| Crystal | Symmetry | Case | Method | Result |
|---|---|---|---|---|
| Fe$_6$PtNi | P4/mmm | P4/mmm-ordered, unlike-pair fraction 33% | AM05 | electronic DOS in a window of about ±0.4 eV centered on the Fermi energy 1.029 states/eV per atom; degree of spin polarisation around E$_F$ -48.51 %; highest spin magnetic moment among all atomic sites 2.668 μB |
| Y$_2$Cu$_2$Ga | Cmmm | - | AM05 | electronic DOS in a window of about ±0.2 eV centered on the Fermi energy 0.711 states/eV per atom |
| In$_2$S$_2$Te | Immm | - | TM | atomic volume 26.5 Å³ per atom |
| Re$_2$GaC | C2/m | - | PBEsol | atomic volume 12.4 Å³ per atom |
| WRu2Ni3Al4 | P4mm | - | r2SCAN+rVV10 | electronic DOS in a window of about ±0.2 eV centered on the Fermi energy 0.592 states/eV per atom |
| Cs$_3$AsO$_2$S$_2$ | Imm2 | - | r2SCAN | ΔH$_f$ -1.44 eV/atom |
| Cu$_2$PbSe$_2$Te | Imm2 | - | PBEsol | electronic DOS in a window of about ±0.2 eV centered on the Fermi energy 0.620 states/eV per atom |
| TiRe2S4Se2 | P3m1 | at 4 GPa | vdW-DF3-opt2 | electronic DOS in a window of about ±0.2 eV centered on the Fermi energy 0.670 states/eV per atom |
| gadolinium sulfofluoride | P4/nmm | - | LDA | highest spin magnetic moment among all atomic sites 6.901 μB |
| Ca$_2$SnS$_2$Se$_2$ | I4/mmm | - | PBEsol+SOC | electronic DOS in a window of about ±0.2 eV centered on the Fermi energy 0.382 states/eV per atom |
| Gd$_3$SbO$_7$ | Cmcm | - | MACE-MPA-0 (machine-learned potential) | ΔH$_f$ -3.09 eV/atom |
| ZnCu$_7$ | Fm-3m | - | BEEF-vdW | electronic DOS in a window of about ±0.2 eV centered on the Fermi energy 0.317 states/eV per atom |
| Fe$_8$Co$_4$GaGe$_3$ | P-43m | - | r2SCAN | ΔH$_f$ -0.11 eV/atom |
| In$_6$MoO$_{12}$ | R-3 | - | PET-OMat-S (machine-learned potential) | Hill shear modulus 59.41 GPa; modulus of elasticity (Hill average) 157.0 GPa; C11 213.9 GPa; C12 105.8 GPa; C13 108.8 GPa; C33 245.2 GPa |
| AuC$_2$N$_3$ | Cmcm | - | rVV10 | atomic volume 14.2 Å³ per atom |
| Ba4MgZn3Ge4 | Imm2 | - | r2SCAN | electronic DOS in a window of about ±0.4 eV centered on the Fermi energy 0.247 states/eV per atom |